Relaxed structures from a DFT study of interstitial O near the interface of orthorhombic Hf0.5Zr0.5O2(100) on amorphous SiO2

They can include metastable forms and reference structures, such as a clean host or a free molecule. Learned potentials proposed many of the starting structures, and made any amorphous part.

A periodic cell (Hf25O175Si37Zr25, charge -1, net moment 1 μB), relaxed in r2SCAN:
262
Lattice="11.3069 0 0 0.0483 11.343 0 0 0 25.8547" pbc="T T T"
O 11.179 10.267 0.036
O 2.898 5.99 0.146
O 6.721 1.074 0.167
O 4.982 7.638 0.234
O 9.295 1.876 0.281
O 0.376 6.774 0.284
O 7.291 8.839 0.255
O 2.442 10.883 0.339
O 4.876 4.101 0.403
Zr 2.421 1.833 0.948
Zr 9.122 4.111 0.939
Hf 1.114 4.971 0.948
Hf 3.564 9.251 0.982
Zr 11.295 8.592 1.175
Zr 4.652 5.824 1.294
Zr 6.825 10.691 1.257
Hf 10.457 0.605 1.434
Hf 5.918 2.77 1.361
Hf 8.244 7.38 1.375
O 8.79 10.735 1.741
O 4.252 1.591 1.776
O 10.924 3.678 1.828
O 6.614 6.172 1.837
O 1.872 8.436 1.845
O 7.691 3.318 2.435
O 5.315 10.083 2.389
O 0.929 1.084 2.465
O 2.029 3.401 2.451
O 9.91 7.921 2.54
O 3.192 5.58 2.649
O 8.908 5.6 2.575
O 4.165 7.91 2.638
O 6.482 1.021 2.746
O 11.034 10.226 2.682
O 0.697 6.135 2.925
O 5.284 4.037 3.003
O 7.484 8.653 2.959
O 3.001 10.741 3.044
O 9.781 1.614 3.111
Zr 4.586 0.507 3.615
Zr 0.259 2.85 3.618
Zr 7.064 5.116 3.646
Zr 2.428 7.335 3.605
Zr 9.26 9.694 3.712
Hf 5.648 8.593 3.946
Hf 7.943 1.812 4.021
Hf 3.425 4.081 4.02
Hf 10.307 6.3 4.01
Hf 1.248 10.886 3.982
O 3.494 1.992 4.463
O 10.331 4.241 4.515
O 5.814 6.53 4.452
O 1.236 8.789 4.485
O 8.085 11.096 4.521
O 0.5 1.284 5.041
O 9.569 8.089 5.047
O 5.062 10.338 5.027
O 7.289 3.559 5.063
O 2.747 5.819 5.118
O 1.676 3.558 5.243
O 8.467 5.83 5.215
O 3.937 8.088 5.249
O 6.179 1.298 5.341
O 10.707 10.383 5.273
O 4.678 4.257 5.719
O 0.178 6.519 5.72
O 6.958 8.809 5.666
O 2.463 11.083 5.726
O 9.162 2.017 5.761
Zr 2.301 1.804 6.296
Zr 9.103 4.086 6.304
Zr 4.567 6.352 6.281
Zr 0.071 8.633 6.272
Zr 6.846 10.891 6.291
Hf 10.364 0.635 6.616
Hf 8.118 7.428 6.588
Hf 3.646 9.682 6.612
Hf 5.853 2.883 6.668
Hf 1.36 5.138 6.667
O 6.425 6.231 7.101
O 1.923 8.554 7.124
O 4.129 1.742 7.189
O 10.945 3.976 7.17
O 8.677 10.837 7.168
O 0.821 1.135 7.616
O 9.885 7.961 7.64
O 7.617 3.44 7.726
O 3.14 5.663 7.699
O 5.396 10.24 7.658
O 8.778 5.694 7.845
O 11.035 10.223 7.832
O 4.273 7.986 7.861
O 6.519 1.167 7.986
O 1.982 3.401 7.962
O 7.505 8.565 8.321
O 9.758 1.761 8.427
O 5.226 3.953 8.431
O 0.744 6.272 8.351
O 3.054 10.817 8.382
Zr 6.93 5.233 8.924
Zr 2.498 7.441 8.893
Zr 9.209 9.75 8.892
Zr 4.733 0.656 8.978
Zr 0.167 2.892 8.971
Hf 10.202 6.437 9.19
Hf 1.21 10.838 9.162
Hf 5.693 8.715 9.293
Hf 7.92 1.942 9.359
Hf 3.416 4.048 9.374
O 5.678 6.618 9.682
O 1.194 8.777 9.654
O 10.308 4.372 9.834
O 3.507 1.975 10.006
O 8.263 11.288 9.955
O 0.609 1.224 10.137
O 9.6 8.17 10.238
O 2.707 5.834 10.272
O 5.148 10.475 10.254
O 7.29 3.72 10.422
O 8.398 5.997 10.4
O 10.697 10.396 10.366
O 3.884 8.218 10.549
O 6.175 1.476 10.641
O 1.596 3.551 10.682
O 7.018 8.967 10.934
O 11.288 6.556 11.043
O 9.157 2.225 11.144
O 4.656 4.316 11.059
O 2.238 10.849 11.139
Zr 9.033 4.3 11.507
Zr 4.432 6.418 11.472
Zr 0.124 8.686 11.469
Zr 2.154 1.572 11.562
Hf 10.004 0.438 11.675
Zr 6.738 10.978 11.684
Hf 8.23 7.584 11.846
Hf 1.2 5.273 11.898
Hf 5.894 3.064 12.139
O 6.372 6.409 12.156
O 1.827 8.23 12.287
Hf 3.34 9.523 12.326
O 0.252 1.502 12.644
O 10.838 3.997 12.566
O 8.467 11.135 12.585
O 2.982 5.819 12.862
O 9.865 8.238 12.9
O 10.984 10.36 12.939
O 3.466 0.988 12.983
O 8.77 5.839 12.986
O 5.169 10.388 13.078
O 6.072 1.28 13.152
O 7.449 3.834 13.241
O 4.602 7.756 13.206
O 1.84 3.269 13.382
Si 0.217 2.869 13.498
O 7.277 8.323 13.531
O 4.501 3.449 13.569
Si 6.101 7.264 13.582
Si 4.791 0.491 13.797
O 0.778 5.869 13.814
Si 10.318 9.342 14.037
Si 7.824 5.18 14.159
O 2.694 9.878 14.177
Si 3.159 3.519 14.437
Si 2.259 6.142 14.362
O 6.495 6.046 14.62
O 0.296 8.76 14.807
O 10.841 2.621 14.9
O 9.199 9.745 15.128
O 2.889 4.909 15.213
O 2.512 7.473 15.216
Si 1.855 8.964 15.204
O 4.76 0.595 15.416
O 2.946 2.356 15.528
O 8.743 5.007 15.464
O 0.369 0.368 16.025
Si 11.066 1.832 16.32
O 9.5 7.461 16.253
Si 4.189 1.785 16.395
O 5.244 3.027 16.503
Si 9.457 5.901 16.64
Si 9.182 9.023 16.614
O 1.771 9.601 16.704
O 10.941 5.297 16.913
O 9.662 1.599 17.066
O 0.683 2.855 17.174
Si 0.533 10.545 17.18
O 7.665 3.151 17.448
O 7.779 9.091 17.436
O 10.454 9.702 17.379
Si 6.145 3.534 17.758
O 3.717 1.388 17.894
Si 0.03 4.115 17.966
O 8.657 5.766 18.014
O 6.114 5.133 18.055
Si 8.913 2.48 18.223
O 0.792 0.022 18.539
O 7.399 0.198 18.526
O 10.004 3.589 18.686
Si 7.333 5.824 18.912
Si 7.113 8.93 18.962
O 5.579 2.761 19.054
O 1.053 4.609 19.088
O 7.132 7.348 19.276
O 5.503 9.199 19.28
Si 4.281 1.86 19.363
O 8.452 1.802 19.572
O 1.517 7.09 19.717
Si 8.285 0.089 19.927
O 7.986 9.746 20.012
Si 0.2 11.011 19.997
O 9.961 11.232 20.015
O 4.688 0.568 20.21
O 0.564 9.46 20.181
O 7.519 5.003 20.294
Si 1.378 5.593 20.298
O 3.295 2.709 20.367
O 3.144 8.972 20.562
Si 1.639 8.4 20.663
Si 4.764 8.935 20.709
O 2.779 5.191 20.967
O 0.854 0.55 21.156
O 5.159 4.29 21.229
O 7.721 0.459 21.435
Si 3.628 3.915 21.43
O 5.191 7.52 21.392
O 0.297 5.605 21.526
Si 6.692 4.548 21.603
Si 4.67 0.245 21.8
O 5.15 10.039 21.846
O 7.357 3.182 22.137
O 1.149 7.994 22.166
O 3.186 0.431 22.363
Si 7.204 1.59 22.409
Si 1.62 0.692 22.547
O 5.622 1.252 22.642
O 6.609 5.741 22.721
Si 0.524 6.621 22.78
Si 5.548 6.965 22.865
O 3.385 3.657 23.024
O 1.362 2.161 23.19
O 10.466 6.712 23.646
O 4.197 6.576 23.672
O 1.17 10.943 23.661
O 8.067 1.397 23.789
O 1.677 6.151 23.808
O 6.259 8.133 23.767
Si 2.517 2.849 24.127
Si 2.891 6.879 24.614
O 3.303 1.721 24.968
O 2.729 8.421 25.098
Si 10.227 6.423 25.239
Si 5.924 8.647 25.235
Si 1.123 11.101 25.247
Si 7.916 1.906 25.274
O 1.894 3.58 25.502
O 10.71 4.78 25.528
O 5.237 10.076 25.596
O 7.434 3.41 25.652
O 0.589 1.221 25.8
O 8.666 5.884 25.794
O 9.708 7.966 25.827

A periodic cell (Hf25O175Si37Zr25, charge -2), relaxed in r2SCAN:
262
Lattice="11.3069 0 0 0.0483 11.343 0 0 0 25.8547" pbc="T T T"
O 2.848 6.099 0.036
O 11.191 10.336 0.037
O 6.71 1.124 0.191
O 4.951 7.732 0.223
O 9.291 1.899 0.271
O 0.363 6.832 0.262
O 7.275 8.876 0.262
O 2.441 10.989 0.346
O 4.888 4.172 0.399
Zr 9.139 4.139 0.926
Zr 2.427 1.885 0.969
Hf 1.129 5.053 0.961
Hf 3.55 9.357 1.015
Zr 4.612 5.92 1.216
Zr 11.289 8.644 1.154
Zr 6.83 10.73 1.262
Hf 10.464 0.644 1.439
Hf 5.907 2.822 1.357
Hf 8.235 7.412 1.377
O 8.796 10.763 1.741
O 4.259 1.642 1.813
O 10.936 3.719 1.831
O 6.577 6.219 1.833
O 1.866 8.483 1.85
O 7.687 3.348 2.421
O 5.322 10.11 2.393
O 0.93 1.106 2.485
O 2.026 3.415 2.497
O 9.915 7.95 2.537
O 3.155 5.596 2.563
O 8.892 5.633 2.578
O 4.163 7.931 2.642
O 11.036 10.257 2.685
O 6.489 1.044 2.756
O 0.691 6.171 2.918
O 5.286 4.048 3.023
O 7.491 8.68 2.969
O 3.013 10.76 3.023
O 9.78 1.654 3.11
Zr 4.602 0.537 3.627
Zr 0.262 2.874 3.626
Zr 7.053 5.14 3.631
Zr 2.425 7.361 3.596
Zr 9.27 9.713 3.713
Hf 5.652 8.61 3.947
Hf 7.946 1.839 4.02
Hf 3.429 4.105 3.993
Hf 10.299 6.327 4.009
Hf 1.258 10.908 3.982
O 3.506 2.017 4.471
O 10.336 4.27 4.519
O 5.818 6.55 4.459
O 1.251 8.81 4.488
O 8.102 11.12 4.525
O 0.509 1.3 5.043
O 9.579 8.107 5.05
O 5.077 10.352 5.025
O 7.299 3.581 5.06
O 2.768 5.832 5.08
O 1.682 3.577 5.245
O 8.471 5.849 5.22
O 6.189 1.314 5.342
O 3.944 8.103 5.253
O 10.724 10.396 5.276
O 4.683 4.268 5.723
O 0.198 6.538 5.71
O 6.969 8.82 5.67
O 2.489 11.099 5.713
O 9.173 2.033 5.764
Zr 2.317 1.823 6.295
Zr 9.112 4.101 6.305
Zr 4.585 6.361 6.279
Zr 0.083 8.645 6.277
Zr 6.865 10.904 6.293
Hf 10.373 0.646 6.62
Hf 8.127 7.438 6.596
Hf 3.661 9.692 6.613
Hf 5.862 2.9 6.667
Hf 1.369 5.149 6.657
O 6.44 6.234 7.106
O 1.934 8.573 7.131
O 4.15 1.747 7.19
O 10.956 3.988 7.173
O 8.691 10.834 7.172
O 0.837 1.135 7.598
O 9.904 7.958 7.642
O 7.633 3.443 7.729
O 3.147 5.675 7.679
O 5.415 10.243 7.653
O 11.044 10.227 7.839
O 2.004 3.403 7.946
O 8.79 5.697 7.858
O 4.29 7.989 7.859
O 6.546 1.169 7.984
O 7.522 8.567 8.326
O 9.776 1.757 8.432
O 5.246 3.961 8.43
O 0.757 6.268 8.35
O 3.076 10.819 8.382
Zr 6.957 5.224 8.937
Zr 2.518 7.439 8.898
Zr 9.227 9.742 8.902
Zr 4.766 0.652 8.973
Zr 0.196 2.885 8.968
Hf 10.223 6.423 9.205
Hf 1.234 10.813 9.162
Hf 5.708 8.708 9.299
Hf 7.946 1.932 9.371
Hf 3.434 4.04 9.37
O 5.706 6.612 9.684
O 1.198 8.758 9.656
O 10.327 4.35 9.852
O 3.542 1.974 9.99
O 8.282 11.275 9.965
O 0.661 1.209 10.099
O 9.616 8.156 10.24
O 5.18 10.47 10.246
O 2.728 5.822 10.26
O 7.322 3.707 10.433
O 8.427 5.973 10.427
O 10.719 10.387 10.387
O 3.901 8.208 10.538
O 6.197 1.464 10.641
O 1.607 3.539 10.646
O 7.034 8.945 10.942
O 11.306 6.529 11.049
O 4.673 4.3 11.055
O 2.26 10.823 11.144
O 9.175 2.197 11.165
Zr 2.195 1.545 11.535
Zr 9.068 4.271 11.544
Zr 4.446 6.413 11.463
Zr 0.138 8.667 11.488
Hf 10.014 0.403 11.711
Zr 6.746 10.958 11.694
Hf 1.22 5.24 11.903
Hf 8.248 7.555 11.862
Hf 5.925 3.055 12.139
O 6.382 6.364 12.164
O 1.843 8.205 12.283
Hf 3.335 9.51 12.395
O 0.31 1.464 12.585
O 10.865 3.937 12.617
O 8.465 11.113 12.602
O 3 5.807 12.843
O 9.9 8.181 12.893
O 3.494 0.966 12.975
O 8.789 5.808 13.031
O 10.966 10.32 12.986
O 5.19 10.374 13.104
O 6.093 1.267 13.153
O 4.621 7.744 13.197
O 1.922 3.26 13.289
O 7.474 3.808 13.259
Si 0.317 2.8 13.493
O 7.284 8.288 13.523
O 4.556 3.439 13.579
Si 6.111 7.227 13.584
Si 4.812 0.487 13.809
O 0.803 5.84 13.807
Si 10.338 9.258 14.081
Si 7.839 5.147 14.203
O 2.671 9.865 14.207
Si 3.192 3.514 14.407
Si 2.282 6.138 14.353
O 6.502 6.021 14.633
O 0.314 8.676 14.835
O 11.188 2.439 14.937
O 9.14 9.513 15.116
O 2.918 4.896 15.185
O 2.557 7.465 15.179
Si 1.856 8.952 15.286
O 4.767 0.611 15.427
O 2.934 2.351 15.488
O 8.702 4.945 15.539
O 0.502 0.069 16.243
Si 11.239 1.537 16.334
Si 4.139 1.785 16.401
O 9.489 7.31 16.483
O 9.643 1.498 16.647
O 5.187 3.028 16.569
Si 9.151 8.915 16.659
Si 9.463 5.723 16.785
O 1.841 9.451 16.797
O 10.861 4.953 17.05
O 0.684 2.597 17.317
O 7.688 9.079 17.409
O 10.276 9.751 17.391
O 7.597 2.836 17.469
Si 0.575 10.173 17.652
Si 6.149 3.403 17.826
O 3.655 1.385 17.89
Si 8.891 2.015 17.962
Si 11.209 3.752 18.128
O 6.192 4.985 18.181
O 8.707 5.484 18.176
O 0.632 0.143 18.704
O 9.872 3.039 18.745
O 8.449 0.745 18.831
Si 7.058 8.843 18.915
O 0.675 9.053 18.917
Si 7.387 5.713 19.04
O 5.6 2.595 19.11
O 5.47 9.06 19.226
O 0.785 4.269 19.342
O 7.258 7.284 19.251
Si 4.218 1.797 19.376
O 1.223 6.845 19.642
O 7.846 9.803 19.947
O 4.576 0.444 20.144
Si 8.69 11.167 20.14
O 3.102 8.318 20.238
Si 1.415 8.45 20.252
Si 0.467 11.098 20.269
O 3.315 2.683 20.4
Si 1.171 5.449 20.364
O 7.532 5.011 20.486
O 10.188 10.783 20.508
Si 4.595 8.689 20.576
O 1.517 10.077 20.913
O 2.624 5.112 21
O 5.093 4.4 21.145
O 0.698 1.065 21.232
O 8.02 0.722 21.33
O 5.328 7.438 21.348
Si 3.588 3.937 21.428
Si 4.518 0.093 21.725
Si 6.581 4.556 21.707
O 0.172 5.456 21.664
O 0.563 8.041 21.71
O 4.741 9.845 21.739
O 7.118 3.129 22.235
O 3.159 0.618 22.377
Si 7.183 1.525 22.408
O 5.709 0.877 22.52
Si 1.577 0.877 22.555
Si 0.315 6.761 22.625
O 6.495 5.692 22.879
Si 5.524 7.005 22.879
O 3.502 3.701 23.057
O 1.407 2.305 23.327
O 1.576 6.58 23.65
O 4.127 6.749 23.647
O 10.333 6.766 23.636
O 1.142 11.093 23.658
O 8.02 1.353 23.805
O 6.254 8.191 23.76
Si 2.618 2.942 24.185
Si 2.803 7.077 24.55
O 3.402 1.821 25.041
O 2.705 8.591 25.134
Si 10.207 6.469 25.22
Si 5.911 8.719 25.224
Si 1.121 11.194 25.239
Si 7.906 1.93 25.273
O 10.72 4.831 25.532
O 7.445 3.443 25.629
O 1.965 3.66 25.569
O 5.25 10.157 25.599
O 0.587 1.303 25.832
O 8.661 5.917 25.81
O 9.688 8.014 25.839

A periodic cell (Hf25O175Si37Zr25, net moment 2 μB), relaxed in r2SCAN:
262
Lattice="11.3069 0 0 0.0483 11.343 0 0 0 25.8547" pbc="T T T"
O 9.692 8 0.009
O 11.19 10.284 0.036
O 6.734 1.08 0.168
O 2.881 6.017 0.169
O 4.952 7.663 0.237
O 9.31 1.892 0.286
O 0.351 6.791 0.319
O 7.271 8.852 0.262
O 4.88 4.124 0.409
O 2.448 10.928 0.377
Zr 2.427 1.852 0.964
Zr 9.12 4.131 0.953
Hf 1.1 4.985 0.956
Hf 3.562 9.31 1.065
Zr 11.303 8.618 1.192
Zr 4.652 5.85 1.302
Zr 6.842 10.706 1.281
Hf 10.472 0.624 1.443
Hf 5.917 2.789 1.369
Hf 8.24 7.409 1.405
O 8.807 10.751 1.744
O 4.26 1.603 1.784
O 10.925 3.693 1.83
O 6.606 6.204 1.859
O 1.871 8.452 1.882
O 7.699 3.331 2.436
O 2.037 3.424 2.449
O 5.328 10.095 2.411
O 0.947 1.101 2.467
O 8.908 5.621 2.587
O 9.923 7.938 2.563
O 3.217 5.597 2.672
O 4.17 7.929 2.664
O 11.049 10.248 2.69
O 6.492 1.034 2.753
O 0.711 6.132 2.937
O 5.298 4.041 3.011
O 7.495 8.686 2.971
O 3.02 10.735 3.031
O 9.795 1.629 3.116
Zr 4.606 0.521 3.629
Zr 0.272 2.867 3.627
Zr 2.434 7.342 3.628
Zr 7.073 5.129 3.658
Zr 9.281 9.71 3.729
Hf 7.959 1.828 4.029
Hf 3.44 4.093 4.03
Hf 10.319 6.314 4.021
Hf 5.661 8.604 3.968
Hf 1.267 10.898 3.99
O 3.504 2.001 4.461
O 10.341 4.253 4.519
O 5.832 6.544 4.47
O 1.252 8.808 4.5
O 8.101 11.114 4.529
O 0.519 1.298 5.042
O 5.077 10.352 5.04
O 7.307 3.572 5.07
O 2.765 5.829 5.135
O 9.584 8.107 5.062
O 1.69 3.571 5.242
O 8.482 5.845 5.225
O 6.194 1.311 5.345
O 3.954 8.098 5.268
O 10.726 10.399 5.279
O 4.696 4.266 5.725
O 0.198 6.535 5.723
O 6.974 8.825 5.679
O 2.487 11.096 5.723
O 9.178 2.03 5.766
Zr 2.322 1.818 6.3
Zr 9.121 4.099 6.31
Zr 4.589 6.363 6.294
Zr 0.09 8.647 6.281
Zr 6.867 10.905 6.3
Hf 10.381 0.65 6.622
Hf 8.138 7.443 6.599
Hf 3.667 9.696 6.623
Hf 5.874 2.895 6.675
Hf 1.38 5.151 6.67
O 6.447 6.244 7.112
O 1.944 8.571 7.133
O 4.154 1.752 7.193
O 10.966 3.99 7.171
O 8.696 10.85 7.177
O 0.841 1.147 7.614
O 7.64 3.451 7.734
O 3.164 5.674 7.71
O 9.907 7.973 7.651
O 5.42 10.252 7.673
O 11.053 10.236 7.837
O 8.797 5.708 7.852
O 4.297 7.999 7.873
O 6.545 1.178 7.995
O 2.009 3.411 7.951
O 7.528 8.581 8.334
O 9.78 1.77 8.434
O 5.253 3.97 8.434
O 0.768 6.284 8.353
O 3.079 10.834 8.385
Zr 6.958 5.243 8.928
Zr 2.523 7.455 8.894
Zr 9.231 9.763 8.9
Zr 4.762 0.662 8.982
Zr 0.191 2.909 8.968
Hf 10.226 6.449 9.192
Hf 1.232 10.853 9.157
Hf 5.718 8.73 9.303
Hf 7.947 1.953 9.368
Hf 3.438 4.066 9.364
O 5.71 6.633 9.693
O 1.223 8.794 9.655
O 10.32 4.383 9.829
O 3.54 1.993 9.997
O 8.294 11.301 9.979
O 0.64 1.238 10.13
O 9.623 8.183 10.245
O 2.742 5.852 10.276
O 5.168 10.486 10.277
O 7.315 3.731 10.431
O 8.426 6.009 10.415
O 10.727 10.41 10.375
O 1.614 3.574 10.644
O 3.909 8.231 10.557
O 6.202 1.483 10.655
O 11.328 6.577 11.029
O 7.042 8.978 10.952
O 4.675 4.322 11.068
O 2.273 10.863 11.135
O 9.183 2.237 11.159
Zr 2.194 1.583 11.532
Zr 9.06 4.312 11.513
Zr 4.474 6.431 11.469
Zr 0.161 8.699 11.459
Hf 10.024 0.447 11.684
Zr 6.765 10.99 11.704
Hf 1.251 5.301 11.873
Hf 8.262 7.593 11.851
Hf 5.924 3.075 12.136
O 6.41 6.413 12.17
O 1.857 8.255 12.3
Hf 3.38 9.54 12.316
O 10.886 4.027 12.53
O 0.289 1.516 12.636
O 8.495 11.144 12.609
O 3.026 5.842 12.859
O 9.916 8.223 12.896
O 3.496 1.02 12.975
O 8.804 5.846 13.014
O 11.01 10.367 12.958
O 5.191 10.415 13.111
O 6.107 1.298 13.171
O 4.64 7.782 13.2
O 1.916 3.312 13.285
O 7.473 3.845 13.25
Si 0.302 2.91 13.432
O 7.315 8.333 13.542
O 4.556 3.458 13.6
Si 6.133 7.281 13.586
Si 4.809 0.53 13.805
O 0.814 5.89 13.797
Si 10.365 9.319 14.031
Si 7.837 5.189 14.167
O 2.728 9.899 14.18
Si 2.293 6.158 14.348
Si 3.183 3.542 14.406
O 6.517 6.067 14.636
O 0.333 8.753 14.833
O 11.062 2.728 14.891
O 9.232 9.639 15.138
O 2.905 4.918 15.201
O 2.561 7.479 15.214
Si 1.902 8.966 15.192
O 4.749 0.678 15.431
O 2.876 2.376 15.49
O 8.72 4.995 15.503
O 0.374 0.316 15.979
Si 11.089 1.795 16.209
Si 4.108 1.847 16.395
O 9.559 7.37 16.434
O 9.534 1.614 16.615
O 5.08 3.156 16.551
Si 9.246 8.957 16.626
Si 9.436 5.789 16.735
O 1.816 9.588 16.708
O 10.833 5.034 17.069
Si 0.568 10.52 17.153
O 0.578 2.651 17.326
O 7.516 3.096 17.364
O 7.819 9.142 17.411
O 10.478 9.699 17.4
O 6.113 0.045 17.783
Si 6.046 3.595 17.773
O 3.623 1.457 17.901
Si 8.734 2.205 17.882
Si 11.125 3.833 18.133
O 8.647 5.603 18.117
O 6.103 5.175 18.154
O 0.814 0.02 18.508
O 8.138 0.961 18.713
O 9.773 3.125 18.727
Si 7.072 8.951 18.871
Si 7.343 5.841 19.005
O 5.551 2.773 19.074
O 5.457 9.06 19.188
O 0.719 4.345 19.343
O 7.309 7.413 19.284
Si 4.237 1.878 19.362
O 1.315 6.918 19.701
O 7.804 9.966 19.898
Si 8.473 0.057 20.01
Si 0.341 10.963 19.985
O 4.694 0.545 20.134
O 0.592 9.388 20.065
O 10.092 11.237 20.143
O 3.297 2.679 20.431
O 7.482 5.094 20.426
Si 1.195 5.453 20.385
O 3.107 8.75 20.459
Si 1.573 8.251 20.59
Si 4.717 8.803 20.627
O 2.658 5.125 20.956
O 1.025 0.457 21.137
O 5.102 4.376 21.226
O 7.984 0.873 21.287
O 5.218 7.45 21.367
Si 3.59 3.928 21.459
Si 4.704 0.175 21.72
Si 6.609 4.635 21.702
O 0.198 5.537 21.664
O 5.121 9.957 21.701
O 1.072 7.96 22.109
O 7.259 3.273 22.255
O 3.281 0.402 22.391
Si 7.247 1.679 22.438
O 5.743 1.101 22.542
Si 1.712 0.664 22.57
Si 0.464 6.633 22.836
O 6.528 5.777 22.853
Si 5.487 7.022 22.91
O 3.401 3.693 23.057
O 1.423 2.147 23.152
O 4.109 6.676 23.667
O 10.41 6.78 23.688
O 1.228 10.938 23.678
O 8.089 1.409 23.796
O 6.188 8.226 23.761
O 1.628 6.216 23.861
Si 2.526 2.862 24.145
Si 2.839 6.95 24.67
O 3.321 1.739 24.975
O 2.672 8.482 25.161
Si 7.93 1.917 25.294
Si 10.2 6.455 25.277
Si 5.89 8.688 25.262
Si 1.142 11.115 25.266
O 1.882 3.595 25.497
O 10.695 4.807 25.529
O 7.441 3.42 25.649
O 5.216 10.116 25.638
O 0.598 1.241 25.791
O 8.65 5.91 25.821
